Sr2CaPd4Sb3 in P-4m2, (001) surface, ending in CaSb over Pd / r2SCAN / WF 2.8 eV
cubic Sr6SnO8 in Fm-3m, Sn self-interstitial (Sn_{i}) / r²SCAN with HSE06 band edges (remark: further charges may be stable) / emission linewidth at room temperature for electron capture by the +3 charge state 0.59 eV
orthorhombic Sr3Al2Sn2(011) slab in Immm, top layer Sr, then Sn and, on the other side, top layer Sr, then Sr and Sn / r2SCAN / mean E_surf 0.83 J m-2 / average isotropic surface stress (positive = tensile) 0.2 N/m
Ag0.35Cu0.65GaTe2 in I-42d, randomly mixed alloy / HSE06 / calculated band gap with SOC 1.11 eV / calculated Eg bowing factor 0.21 eV
tetragonal La4ZnIn3(001) slab in P4/mmm, top layer In, then La, In, La and In / r2SCAN / WF 3.9 eV
tetragonal Ta4NiP(100) slab in P4/mcc, top layer half a plane of P, then Ta / r2SCAN / vertical relaxation of surface phosphorus (negative towards the centre of the slab) -0.11 angstrom
rutile MgF2 in P42/mnm, F vacancy / r²SCAN with HSE06 band edges / (1+/0) thermodynamic transition level above the valence band edge 6.97 eV / (1+/0) thermodynamic transition level below the conduction band edge 2.50 eV / (0/1−) thermodynamic transition level above the valence band edge 8.29 eV / (0/1−) thermodynamic transition level below the conduction band edge 1.18 eV
tetragonal zinc orthotitanate (Zn2TiO4) in P4_322, O self-interstitial (O_{i}) / r²SCAN with HSE06 band edges / ZPL (h⁺ capture at q = -1) 2.65 eV / reorganisation energy λ for hole capture by a centre of charge -1 1.83 eV / luminescence band maximum for radiative capture of a hole by the defect with charge -1 0.82 eV / photoluminescence linewidth at room temperature for recombination of a valence-band hole with the defect in charge state -1 0.76 eV